First-principles data

hexagonal ZrNiAuAl (space group P-6m2, hexagonal) | HSE12s | electronic DOS in a window of about ±0.4 eV centered on the Fermi energy 0.358 states/eV per atom
NdPd3S4 (space group Pm-3n), neutral H interstitial, 32-atom cell | DFT (PBEsol) | electronic DOS in a window of about ±0.4 eV centered on the Fermi energy 0.792 states/eV per atom | spin polarization P close to the Fermi level 63.11 % | net spin magnetic moment per cell 12.3 μB | max. atomic spin moment ms 3.091 μB
orthorhombic Co6Cu2AgAl6 (space group Fmmm, orthorhombic) | BEEF-vdW | electronic DOS in a window of about ±0.4 eV centered on the Fermi energy 0.702 states/eV per atom | spin polarization P close to the Fermi level -49.27 % | max. atomic spin moment ms 1.224 μB
Sc8SiAs3Te4 (space group R-3m) | HSEsol | electronic DOS in a window of about ±0.4 eV centered on the Fermi energy 0.327 states/eV per atom
tetragonal WNi9Sn2 (space group P4/mmm, tetragonal), Cd-for-Sn substitution, 1 in 8 | DFT (PBEsol) | electronic DOS in a window of about ±0.4 eV centered on the Fermi energy 0.735 states/eV per atom
tetragonal Pd5ZnP (space group P4/mmm, tetragonal), S-for-P substitution, 1 in 4 | r2SCAN meta-GGA | electronic DOS in a window of about ±0.4 eV centered on the Fermi energy 0.356 states/eV per atom
cubic Ti2C, neutral C self-interstitial, 24-atom cell | DFT (PBEsol) | electronic DOS in a window of about ±0.4 eV centered on the Fermi energy 0.518 states/eV per atom
rhombohedral Ca4Ni (space group R-3m, rhombohedral), Co-for-Ni substitution, 1 in 7 | BEEF-vdW | electronic DOS in a window of about ±0.4 eV centered on the Fermi energy 0.768 states/eV per atom
rhombohedral Y8P3Te4Se (space group R-3m, rhombohedral) | r2SCAN+SOC | electronic DOS in a window of about ±0.4 eV centered on the Fermi energy 0.360 states/eV per atom
orthorhombic YSc4O (space group Cmcm, orthorhombic), In-for-Y substitution, 1 in 4 | r2SCAN meta-GGA | electronic DOS in a window of about ±0.4 eV centered on the Fermi energy 1.034 states/eV per atom
tetragonal Mn2Au3Al (space group P4mm, tetragonal), Pt-for-Au substitution (next to 4 Al, 1 Au and 5 Mn), 1 in 12 | optB88-vdW | electronic DOS in a window of about ±0.4 eV centered on the Fermi energy 0.570 states/eV per atom | spin polarization P close to the Fermi level -43.73 % | net spin magnetic moment per cell 32.32 μB | max. atomic spin moment ms 3.847 μB
tetragonal Ca2RuIr3Si4 (space group P-4m2, tetragonal), Sr-for-Ca substitution, 1 in 8 | vdW-DF-C09 | electronic DOS in a window of about ±0.4 eV centered on the Fermi energy 0.456 states/eV per atom